Simulation summary

AlCoFe2 (P4/nmm, No. 129); DFT (r2SCAN); elastic shear modulus: 84 GPa; Young's modulus: 216 GPa
C5Ti4Zr (C2/m, No. 12); r²SCAN, with independent particles; film k at 365 nm: 2.46; n_film(365 nm): 2.90
SbSiTe3 (R-3, No. 148); DFT (r2SCAN) (remark: the doped crystal may be unstable); electron-phonon coupling strength calculated with r2SCAN for 0.05 added electrons per atom: 1.44; ω_log (r2SCAN, electron doping of 0.05 e/atom): 6.7 meV; Tc (anisotropic, r2SCAN, 0.05 e⁻/atom doping): 9.1 K; superconducting critical temperature Tc with 0.05 added electrons per atom in r2SCAN: 9.2 K
In3ZnZr2 (Cmmm, No. 65); DFT (r2SCAN); λ⟨ω²⟩: 83.7 meV²; logarithmic average phonon frequency ω_log in r2SCAN, including any spin-orbit correction: 15.1 meV
Ca7LaN3 (P3m1, No. 156); rev-vdW-DF2; magnetization M: 0.00 μB per atom
BiS2 (C2/m, No. 12); hybrid DFT (HSE06); calculated minimum direct energy gap: 1.91 eV
Cu6Fe2Pb3S12Zn (I-4, No. 82), (112)-oriented surface; DFT (r2SCAN); surface energy σ: 0.38 J/m2
FLaO3Si (P-62c, No. 190); Boltzmann equation in r²SCAN; relative coherence contribution to the lattice thermal conductivity at 300 K (BTE, r2SCAN): 20.44 %; ratio of maximum to minimum directional lattice thermal conductivity at 300 K from the Boltzmann transport equation with the r2SCAN functional: 1.06; lattice thermal conductivity along the least conductive direction at 300 K (BTE, r2SCAN): 1.94 W/(m K); ⟨Γ/ω⟩ (phonon BTE, r2SCAN, 300 K): 2.13 %; r2SCAN direction-averaged lattice thermal conductivity κL at 300 K: 2.02 W/(m K)